* Li2TiSiO5 (space group P4/nmm): PBEsol hole mass (harmonic mean over directions) 1.496 m_e
* CdI2-type germanium(II) iodide (space group P-3m1): LDA (remark: doubtful) hole mass (harmonic mean over directions) 0.861 m_e
* Na2TaNbO6 (space group C2): LDA hole mass (harmonic mean over directions) 2.401 m_e
* zirconium(IV) bromide (space group P2/c): SCAN (remark: doubtful) hole mass (harmonic mean over directions) 1.271 m_e
* InBr3 (space group C2/m), sheet, 2 layers: LAK (remark: doubtful) hole mass (harmonic mean over directions) 2.388 m_e
* ordered Sc0.5In0.5N (space group P4/mmm): vdW-DF-cx (remark: doubtful) hole mass (harmonic mean over directions) 0.520 m_e
* Janus SnSSe (space group P3m1), sheet, 2 layers: LDA hole mass (harmonic mean over directions) 0.431 m_e
* KAgO2 (space group P21/c): PBEsol hole mass (harmonic mean over directions) 1.465 m_e, shear modulus (Hill average) 27.93 GPa, Young's modulus (Hill average) 72.93 GPa, Poisson's ratio (Hill average) 0.306, longitudinal speed of sound in a polycrystal 4.494 km/s
* CaMgWMoO8 (space group I-4): r²SCAN (remark: doubtful) hole mass (harmonic mean over directions) 2.027 m_e
* tungsten(IV) sulfide (space group P63/mmc), free-standing 2D crystal, 2 layers: PBE+D3(BJ) hole mass (harmonic mean over directions) 0.885 m_e
* ordered KCl0.6Br0.4 (space group C2/m): r²SCAN hole mass (harmonic mean over directions) 1.888 m_e
* Al3In3Ga2P2As6 (space group Pm): RPBE+D3 hole mass (harmonic mean over directions) 0.174 m_e
* lead monoselenide (space group Cmcm), free-standing 2D crystal, 1 layer: GLLB-SC hole mass (harmonic mean over directions) 0.160 m_e
* Hf2SnS5O, sheet: PBEsol hole mass (harmonic mean over directions) 0.332 m_e, energy of mixing from Hf2SnS6 and Hf2SnO6 as such sheets 42.70 meV/atom
* 3R-moly disulfide (space group R3m), free-standing 2D crystal, 5 layers: LDA (VWN) hole mass (harmonic mean over directions) 0.685 m_e
* Mg2Cd2HgTe5 (space group C2): vdW-DF-cx hole mass (harmonic mean over directions) 0.242 m_e
* ordered In1.5Ga0.5O3 (space group R3): PBE (remark: doubtful) hole mass (harmonic mean over directions) 1.680 m_e
* 3R-MoSe2 (space group R3m), sheet, 2 layers: LDA hole mass (harmonic mean over directions) 1.464 m_e
* aluminum orthotantalate (space group Cmmm): r²SCAN hole mass (harmonic mean over directions) 1.633 m_e
* ScAsSe2Te (space group R3m): GLLB-SC hole mass (harmonic mean over directions) 0.173 m_e
* Bi2Sb2TeS5 (space group Cm): PBE+D3(BJ) hole mass (harmonic mean over directions) 0.602 m_e, energy of mixing from BiSbTe3 and BiSbS3 in the R3m structure -8.447 meV/atom
* Mg4SnSiO8 (space group F-43m): PBE+D3(BJ) (remark: doubtful) hole mass (harmonic mean over directions) 3.402 m_e
* Sc3GaBAl3N8 (space group Pm): LDA hole mass (harmonic mean over directions) 1.616 m_e
* Al3Ga5Te2Se2S4 (space group P1): LDA hole mass (harmonic mean over directions) 0.711 m_e, energy of mixing from Al4TeSeS2 and Ga4TeSeS2 in the Pm structure -21.67 meV/atom